r2SCAN run on Zr-Zn-Al compound Zr2Zn16Al (R3m, No. 160) finished: plasma energy = 3.83 eV, r.m.s. Fermi speed = 5.99 ×10⁵ m/s, electrical resistivity times electron MFP = 21.2 ×10⁻¹⁶ Ω m², ħω_p,min = 3.64 eV, Drude plasma energy (maximum over directions) = 4.19 eV, ρλ along the most favorable axis = 19.1 ×10⁻¹⁶ Ω m²
r2SCAN run on Fe-Pt-Cu compound FePt2Cu (R-3m, No. 166) finished: plasma energy = 6.88 eV, r.m.s. Fermi speed = 6.66 ×10⁵ m/s, electrical resistivity times electron MFP = 7.66 ×10⁻¹⁶ Ω m², ħω_p,min = 5.08 eV, Drude plasma energy (maximum over directions) = 7.63 eV, ρλ along the most favorable axis = 6.24 ×10⁻¹⁶ Ω m²
r2SCAN run on Ta-Mo-Cr compound Ta3Mo4Cr (P4/mmm, No. 123) finished: plasma energy = 6.68 eV, r.m.s. Fermi speed = 7.55 ×10⁵ m/s, electrical resistivity times electron MFP = 8.84 ×10⁻¹⁶ Ω m², ħω_p,min = 5.77 eV, Drude plasma energy (maximum over directions) = 7.10 eV, ρλ along the most favorable axis = 7.88 ×10⁻¹⁶ Ω m²
r2SCAN run on CaIr2As2 (P4/nmm) finished: plasma energy = 3.83 eV, r.m.s. Fermi speed = 5.42 ×10⁵ m/s, electrical resistivity times electron MFP = 19.3 ×10⁻¹⁶ Ω m², ħω_p,min = 1.97 eV, Drude plasma energy (maximum over directions) = 4.49 eV, ρλ along the most favorable axis = 14.4 ×10⁻¹⁶ Ω m²